When Rb2Sn2O3 (Pnma) is calculated with r²SCAN+rVV10, the density is 4.43 g cm⁻³, the energy relative to competing phases is 15 meV per atom and the crystal binding energy relative to isolated atoms is 4.05 eV per atom.

We ran r2SCAN on ordered Mg$_{0.5}$Hg$_{0.5}$O (R$\bar{3}$m, #166) and found that its density is 8.00 g cm⁻³, its energy relative to competing phases is -2 meV per atom and its crystal binding energy relative to isolated atoms is 3.65 eV per atom.

We ran r2SCAN on La2PtO4 (Cmce) and found that its density is 8.35 g cm⁻³, its energy relative to competing phases is 36 meV per atom and its crystal binding energy relative to isolated atoms is 6.37 eV per atom.

When Hf3Al4C6 (R-3m) is calculated with r2SCAN, the density is 7.68 g cm⁻³, the energy relative to competing phases is 20 meV per atom, the crystal binding energy relative to isolated atoms is 6.70 eV per atom and the total DOS at the Fermi energy is 0.14 per eV per atom.

We ran r2SCAN on SrPdCu (Pnma) and found that its density is 6.73 g cm⁻³, its energy relative to competing phases is 67 meV per atom and its total DOS at the Fermi energy is 0.35 per eV per atom.

We ran r2SCAN on Pm$_2$Au$_5$ (Ibam, #72) and found that its density is 13.82 g cm⁻³, its energy relative to competing phases is 37 meV per atom and its total DOS at the Fermi energy is 0.49 per eV per atom.

We ran r2SCAN on Y$_3$BiS$_6$ (P2$_1$/m, #11) and found that its density is 4.94 g cm⁻³, its energy relative to competing phases is 26 meV per atom and its crystal binding energy relative to isolated atoms is 5.12 eV per atom.

When CdBeS2 (Pna21) is calculated with r2SCAN, the density is 4.03 g cm⁻³, the energy relative to competing phases is 30 meV per atom and the crystal binding energy relative to isolated atoms is 3.67 eV per atom.

When ZrV2Al4 (I4/mmm) is calculated with r2SCAN, the density is 4.44 g cm⁻³, the energy relative to competing phases is -35 meV per atom and the total DOS at the Fermi energy is 0.26 per eV per atom.

When V$_7$Ge (Im$\bar{3}$m, #229) is calculated with r²SCAN+rVV10, the density is 6.78 g cm⁻³, the energy relative to competing phases is 29 meV per atom, the crystal binding energy relative to isolated atoms is 4.99 eV per atom and the total DOS at the Fermi energy is 0.85 per eV per atom.

We ran r2SCAN on the neodymium copper silicide NdCu2Si2 (I4/mmm) and found that its density is 6.65 g cm⁻³, its energy relative to competing phases is -77 meV per atom and its total DOS at the Fermi energy is 0.24 per eV per atom.

We ran r2SCAN on Nb$_3$Ni$_2$Si (Fd$\bar{3}$m, #227) and found that its density is 8.12 g cm⁻³, its energy relative to competing phases is 56 meV per atom, its crystal binding energy relative to isolated atoms is 5.97 eV per atom and its total DOS at the Fermi energy is 0.71 per eV per atom.

When antiperovskite La$_3$AlC is calculated with r²SCAN+rVV10, the density is 5.39 g cm⁻³, the energy relative to competing phases is 40 meV per atom, the crystal binding energy relative to isolated atoms is 5.11 eV per atom and the total DOS at the Fermi energy is 0.62 per eV per atom.

We ran r²SCAN+U on RhSbO$_4$ (I4$_1$md, #109) and found that its density is 7.15 g cm⁻³ and its energy relative to competing phases is -43 meV per atom.

As measured, AlN (P63mc) has a cohesive energy of 5.76 eV per atom (heats of formation). As measured, AlN (hexagonal, P63mc) has a density of 3.255 g/cm³ (298 K). We ran r2SCAN on AlN (Fm-3m) and found that its density is 4.14 g cm⁻³, its energy relative to competing phases is 169 meV per atom and its crystal binding energy relative to isolated atoms is 5.65 eV per atom.

When BaCu$_3$Ge$_2$ (C2/m, #12) is calculated with r2SCAN, the density is 6.88 g cm⁻³, the energy relative to competing phases is 53 meV per atom, the crystal binding energy relative to isolated atoms is 3.84 eV per atom and the total DOS at the Fermi energy is 0.38 per eV per atom.

We ran r2SCAN on ScNiGe (Pnma, #62) and found that its density is 6.34 g cm⁻³, its energy relative to competing phases is -59 meV per atom, its crystal binding energy relative to isolated atoms is 5.03 eV per atom and its total DOS at the Fermi energy is 0.43 per eV per atom.

We ran r2SCAN on Sc$_4$Ga$_2$O (I4/mmm, #139) and found that its density is 4.31 g cm⁻³, its energy relative to competing phases is 41 meV per atom, its crystal binding energy relative to isolated atoms is 4.86 eV per atom and its total DOS at the Fermi energy is 0.21 per eV per atom.

When ScNbGe (I4/mmm, #139) is calculated with r2SCAN, the density is 6.18 g cm⁻³, the energy relative to competing phases is 20 meV per atom, the crystal binding energy relative to isolated atoms is 5.47 eV per atom and the total DOS at the Fermi energy is 0.74 per eV per atom.

When Lu$_3$CO$_2$ (C2/c, #15) is calculated with r2SCAN, the density is 11.63 g cm⁻³, the energy relative to competing phases is 8 meV per atom, the crystal binding energy relative to isolated atoms is 6.74 eV per atom and the total DOS at the Fermi energy is 0.18 per eV per atom.

We ran r2SCAN on CaSb$_3$O$_6$ (R$\bar{3}$, #148) and found that its density is 5.25 g cm⁻³, its energy relative to competing phases is 237 meV per atom, its crystal binding energy relative to isolated atoms is 4.32 eV per atom and its total DOS at the Fermi energy is 0.30 per eV per atom.

When W$_3$Al$_2$C (P4$_1$32, #213) is calculated with r2SCAN, the density is 12.74 g cm⁻³, the energy relative to competing phases is 112 meV per atom, the crystal binding energy relative to isolated atoms is 6.49 eV per atom and the total DOS at the Fermi energy is 0.46 per eV per atom.

When ZnSO$_3$ (Pnma, #62) is calculated with r2SCAN, the density is 4.44 g cm⁻³, the energy relative to competing phases is 146 meV per atom and the crystal binding energy relative to isolated atoms is 3.95 eV per atom.

As measured, Os (P63/mmc) has a density of 22.48 g/cm³ (directly measured) and a cohesive energy of 8.2 eV per atom. When fcc Os is calculated with r2SCAN, the density is 22.45 g cm⁻³, the energy relative to competing phases is 156 meV per atom, the crystal binding energy relative to isolated atoms is 7.96 eV per atom and the total DOS at the Fermi energy is 0.75 per eV per atom.

When BaHoAgSe$_3$ (Cmcm, #63) is calculated with r²SCAN+rVV10, the density is 6.78 g cm⁻³ and the energy relative to competing phases is -23 meV per atom.

When RbScF4 (Pmmn) is calculated with r²SCAN+rVV10, the density is 3.54 g cm⁻³, the energy relative to competing phases is 28 meV per atom and the crystal binding energy relative to isolated atoms is 5.33 eV per atom.

We ran r2SCAN on TlPb (R-3m) and found that its density is 11.18 g cm⁻³, its energy relative to competing phases is 11 meV per atom, its crystal binding energy relative to isolated atoms is 2.45 eV per atom and its total DOS at the Fermi energy is 0.44 per eV per atom.

We ran r²SCAN+rVV10 on I-Cu$_2$WSe$_4$ and found that its density is 6.33 g cm⁻³, its energy relative to competing phases is 6 meV per atom and its crystal binding energy relative to isolated atoms is 4.29 eV per atom.

We ran r2SCAN on GeSiO4 (C2221) and found that its density is 3.18 g cm⁻³, its energy relative to competing phases is 51 meV per atom and its crystal binding energy relative to isolated atoms is 5.69 eV per atom.

When NaAlS$_2$ (I$\bar{4}$2d, #122) is calculated with r2SCAN, the density is 2.10 g cm⁻³, the energy relative to competing phases is -56 meV per atom and the crystal binding energy relative to isolated atoms is 4.07 eV per atom.

We ran r2SCAN on kesterite Cu$_2$BeSnSe$_4$ and found that its density is 5.50 g cm⁻³, its energy relative to competing phases is 18 meV per atom and its crystal binding energy relative to isolated atoms is 3.60 eV per atom.

When Hf8C2N3 (C2/m) is calculated with r2SCAN, the density is 13.10 g cm⁻³, the energy relative to competing phases is 90 meV per atom, the crystal binding energy relative to isolated atoms is 7.40 eV per atom and the total DOS at the Fermi energy is 0.37 per eV per atom.